At the DFT (r2SCAN) level, La3B2C2O2 [C2/m] shows an O-site bond distance averaged over the first neighbor shell of 1.499 Å.